Within MACE-MPA-0 (machine-learned potential), HfAlSe in P4/nmm is found to have a volume of 19 Å³/atom.